First-principles data

crystal & space group & method & result \\
\hline
MgCdZnS3 & Imm2 & PET-MAD-S 1.6 (machine-learned potential) & Voigt–Reuss–Hill shear modulus 22.50 GPa; VRH Young's modulus 60.44 GPa; Poisson's ratio (Voigt–Reuss–Hill average) 0.343; longitudinal sound velocity vl (polycrystalline) 5.055 km s⁻¹; polycrystalline transverse sound velocity 2.473 km s⁻¹; Debye temperature (elastic) 293.2 K \\
TiPd₂Zn & I4/mmm & MACE-MPA-0 (machine-learned potential) & Voigt–Reuss–Hill shear modulus 52.12 GPa; VRH Young's modulus 139.1 GPa; second-order elastic constant C11 182.0 GPa; second-order elastic constant C12 113.1 GPa; second-order elastic constant C13 121.6 GPa; second-order elastic constant C33 182.8 GPa \\